{"formula": "TaMnCo2", "sg": "Fm-3m, No. 225", "case": "(110) slab, 4.2 Å film", "xc": "r2SCAN", "average nearest-neighbor distance [Å]": 2.438, "film thickness measured between the outermost atomic centers [Å]": 2.283, "shortest interatomic distance [Å]": 2.411}
{"formula": "LuAgTe2", "sg": "P-421m, No. 113", "case": "(100) slab, 10.3 Å film", "xc": "HSE06", "average nearest-neighbor distance [Å]": 2.812, "film thickness measured between the outermost atomic centers [Å]": 10.48, "shortest interatomic distance [Å]": 2.705}
{"formula": "ScAgSn", "sg": "P-6m2, No. 187", "case": "(11-20) slab, 7.0 Å film", "xc": "r2SCAN", "average nearest-neighbor distance [Å]": 2.860, "film thickness measured between the outermost atomic centers [Å]": 4.986, "shortest interatomic distance [Å]": 2.752}
{"formula": "OsAl", "case": "slab model of the (110) surface, about 11 Å thick, with Fe for the outermost Os", "xc": "PBEsol", "average nearest-neighbor distance [Å]": 2.540, "thickness excluding van der Waals radii [Å]": 8.575, "minimum distance d_min from a substitution site to any atom in the rest of the slab [Å]": 2.511}
{"formula": "ordered Sc0.5Al0.5N", "sg": "P4/nmm, No. 129", "case": "(100) slab, 12.3 Å film", "xc": "HSE06", "average nearest-neighbor distance [Å]": 2.003, "film thickness measured between the outermost atomic centers [Å]": 10.71, "shortest interatomic distance [Å]": 1.932}
{"formula": "Y2ScAu2", "sg": "P4/mbm, No. 127", "case": "(100) slab, 11.9 Å film", "xc": "r2SCAN", "average nearest-neighbor distance [Å]": 2.909, "film thickness measured between the outermost atomic centers [Å]": 10.55, "shortest interatomic distance [Å]": 2.833}
{"formula": "Pd3Au3Cu2", "sg": "Immm", "case": "(100) surface, 5.9 Å film", "xc": "r2SCAN", "average nearest-neighbor distance [Å]": 2.636, "film thickness measured between the outermost atomic centers [Å]": 3.948, "shortest interatomic distance [Å]": 2.562}
{"formula": "MnPdTe4", "sg": "C2/m", "case": "(010) surface, 6.0 Å film", "xc": "PBEsol", "average nearest-neighbor distance [Å]": 2.613, "film thickness measured between the outermost atomic centers [Å]": 4.003, "shortest interatomic distance [Å]": 2.564}
{"formula": "Ba2In2O5", "sg": "C2/m, No. 12", "case": "(001) slab, 5.9 Å film", "xc": "HSE06", "average nearest-neighbor distance [Å]": 2.130, "film thickness measured between the outermost atomic centers [Å]": 5.085, "shortest interatomic distance [Å]": 1.989}
{"formula": "Ba2Si", "sg": "Pnma, No. 62", "case": "(010) slab, 10.5 Å film", "xc": "r2SCAN", "average nearest-neighbor distance [Å]": 3.261, "film thickness measured between the outermost atomic centers [Å]": 8.976, "shortest interatomic distance [Å]": 3.210}
{"formula": "Ca2LaN2", "sg": "R-3m", "case": "(11-20) surface, 3.7 Å film", "xc": "r2SCAN", "average nearest-neighbor distance [Å]": 2.240, "film thickness measured between the outermost atomic centers [Å]": 1.919, "shortest interatomic distance [Å]": 2.199}
{"formula": "RuCo2PtAl4", "sg": "R-3m", "case": "(11-20) surface, 4.1 Å film", "xc": "PBEsol", "average nearest-neighbor distance [Å]": 2.512, "film thickness measured between the outermost atomic centers [Å]": 2.302, "shortest interatomic distance [Å]": 2.498}